Computed values

Si-for-Hf substitution at the (010)-plane 180° ferroelectric domain wall in o-phase (Pca2_1) Hf<sub>0.5</sub>Zr<sub>0.5</sub>O<sub>2</sub>, with the tetragonal pattern reversed and the polar layers in register, which is locally Pbca, cations ordered in planes that alternate along c, at +1% biaxial strain across the polar axis, charge 0, defect at (0, 0, 0) of the non-polar parent's cell, one defect per 53 Å² of wall, wall moving with oxygen crossing the cation plane | r2SCAN on r2SCAN+rVV10 geometries (remark: not checked against measurements; a lower path may be missing) | migration barrier for the domain-wall step through the defect, easier direction: 0.726 eV | E<sub>b</sub> (wall step through the defect, harder direction): 1.028 eV | overall migration barrier of the domain wall past the defect in the easier direction: 1.373 eV | overall activation energy for the domain wall to cross the defect, harder direction: 1.374 eV
F substituting for O at the 180° domain wall on (100) in tetragonal BaTiO<sub>3</sub>, epitaxially strained to SrTiO<sub>3</sub> (a and b fixed), charge state q = +1, defect at fractional coordinates (0.5, 0.5, 0) of the non-polar parent cell, one defect per 65 Å² of wall, planar wall motion | HSE06 on r2SCAN+rVV10 geometries (remark: not checked against measurements; the defect partly reverses its neighbours; uncorrected for its images' field, which can attract the wall; may not be converged with the cell's length) | migration barrier for the domain-wall step through the defect, easier direction: 0.212 eV | E<sub>b</sub> (wall step through the defect, harder direction): 0.212 eV | overall migration barrier of the domain wall past the defect in the easier direction: 0.468 eV | overall activation energy for the domain wall to cross the defect, harder direction: 0.468 eV
Fe in place of Zn at the 180° domain wall on (21-30) in wurtzite ZnO, an IDB* with a kink every 2½ cells, whose step moves those kinks, charge +1, one defect per 89 Å² of wall | LDA on r2SCAN+rVV10 geometries (remark: not checked against measurements; uncorrected for its images' field, which can attract the wall) | migration barrier for the domain-wall step through the defect, easier direction: 0.514 eV | E<sub>b</sub> (wall step through the defect, harder direction): 0.516 eV | overall migration barrier of the domain wall past the defect in the easier direction: 0.604 eV | overall activation energy for the domain wall to cross the defect, harder direction: 0.604 eV
missing O atom at the (010) 180° domain wall of ferroelectric orthorhombic Hf<sub>0.5</sub>Zr<sub>0.5</sub>O<sub>2</sub> (space group Pca2₁), with the tetragonal pattern kept and the polar layers in register, cations ordered in planes that alternate along c, at -2% biaxial strain across the polar axis, charge 0, defect at (0.25, 0.75, 0.25) of the non-polar parent's cell, 3-fold O site, one defect per 53 Å² of wall, wall moving with oxygen staying in its cation tetrahedron | PBEsol on r2SCAN+rVV10 geometries (remark: not checked against measurements) | migration barrier for the domain-wall step through the defect, easier direction: 0.126 eV | E<sub>b</sub> (wall step through the defect, harder direction): 0.176 eV | overall migration barrier of the domain wall past the defect in the easier direction: 0.224 eV | overall activation energy for the domain wall to cross the defect, harder direction: 0.232 eV | domain-wall motion barrier without the defect, for the same wall area: 0.129 eV
Fe_Ti–V_O defect dipole at a (100) 180° ferroelectric domain wall in tetragonal BaTiO<sub>3</sub>, a and b fixed to the SrTiO<sub>3</sub> lattice, charge state +1, defect pair at (0.5, 0.5, 0.5) and (0, 0.5, 0.5) in the nonpolar parent cell, wall area 65 Å² per pair, wall kept planar during motion | r2SCAN+rVV10 (remark: not checked against measurements; uncorrected for its images' field, which can attract the wall) | migration barrier for the domain-wall step through the defect, easier direction: 0.179 eV | E<sub>b</sub> (wall step through the defect, harder direction): 0.209 eV | overall migration barrier of the domain wall past the defect in the easier direction: 0.361 eV | overall activation energy for the domain wall to cross the defect, harder direction: 0.370 eV
Fe in place of Hf at the 180° domain wall on (010) in polar orthorhombic (Pca21) Hf0.5Zr0.5O2, with the tetragonal pattern reversed and the polar layers in register, which is locally Pbca, cations ordered in planes that alternate along c, charge -1, defect at (0, 0, 0) of the non-polar parent's cell, one defect per 53 Å² of wall, wall moving with oxygen crossing the cation plane | PBEsol on r2SCAN+rVV10 geometries (remark: not checked against measurements; uncorrected for its images' field, which can attract the wall) | migration barrier for the domain-wall step through the defect, easier direction: 0.749 eV | E<sub>b</sub> (wall step through the defect, harder direction): 0.775 eV | overall migration barrier of the domain wall past the defect in the easier direction: 0.788 eV | overall activation energy for the domain wall to cross the defect, harder direction: 0.790 eV
Ti in place of Hf at the 180° domain wall on (010) in polar orthorhombic (Pca21) Hf0.5Zr0.5O2, with the tetragonal pattern kept and the polar layers in register, cations ordered in planes that alternate along c, charge 0, defect at (0, 0, 0) of the non-polar parent's cell, one defect per 53 Å² of wall, wall moving with oxygen staying in its cation tetrahedron | r2SCAN on r2SCAN+rVV10 geometries (remark: not checked against measurements) | migration barrier for the domain-wall step through the defect, easier direction: 0.076 eV | E<sub>b</sub> (wall step through the defect, harder direction): 0.193 eV | overall migration barrier of the domain wall past the defect in the easier direction: 0.404 eV | overall activation energy for the domain wall to cross the defect, harder direction: 0.405 eV | domain-wall motion barrier without the defect, for the same wall area: 0.158 eV
B replacing Zn at the 180° (21-30) DW in wurtzite-phase ZnO, IDB* structure, kink-kink separation 2.5 cells, kink-mediated wall motion using the existing kinks, defect charge state q = +1, areal density 1/(89 Å²) on the wall | LDA on r2SCAN+rVV10 geometries (remark: not checked against measurements; uncorrected for its images' field, which can attract the wall) | migration barrier for the domain-wall step through the defect, easier direction: 0.625 eV | E<sub>b</sub> (wall step through the defect, harder direction): 0.633 eV | overall migration barrier of the domain wall past the defect in the easier direction: 0.724 eV | overall activation energy for the domain wall to cross the defect, harder direction: 0.725 eV
a vacancy of O at the 180° domain wall on (11-20) in wurtzite ZnO, the armchair inversion boundary, charge 0, one defect per 116 Å² of wall, wall moving held flat | LDA on r2SCAN+rVV10 geometries (remark: not checked against measurements) | migration barrier for the domain-wall step through the defect, easier direction: 1.037 eV | E<sub>b</sub> (wall step through the defect, harder direction): 1.038 eV | overall migration barrier of the domain wall past the defect in the easier direction: 1.146 eV | overall activation energy for the domain wall to cross the defect, harder direction: 1.146 eV | domain-wall motion barrier without the defect, for the same wall area: 1.039 eV